compound	symmetry	functional	remark	mixing energy relative to AgInO2 and AgBiO2 in the R-3m structure [meV/atom]
Ag3In2BiO6	C2/m, monoclinic	DFT (r2SCAN)	doubtful: the cell and its end members may not have kept one structure	-5.158